formula; case; functional; remark; mean d_N-Si at the adsorbate-surface interface [Å]; mean fragment charge (Bader) for the largest adsorbed piece of a molecule [e]; Δμ_z of the cell relative to the uninhibited surface, with z along the outward normal and positive meaning positive end outward [e Å]
amorphous SiO2 with 4.1 OH per nm²; full inhibitor layer of butylamine (bound by BuNH2 + OH* → C4H10N* + H2O), 1.45 nm² cell, 3.4 molecules per nm²; r2SCAN+rVV10; "one patch of a glass that a learned potential made; the full layer is unfavourable at 200 °C and 100 Pa; the slab has a lower form; this layer may not form"; 1.70; -0.77; 0.72
Si(100)-(2×1), with one NH2 and one H on each dimer, and every NH2 on the same side of the row; inhibitor layer of aniline (bound by aniline → C6H6N* + H*, opening a bond of the surface), 1.18 nm² cell, 0.8 molecules per nm²; r2SCAN+rVV10; this layer may not form; 1.74; -0.81; 0.05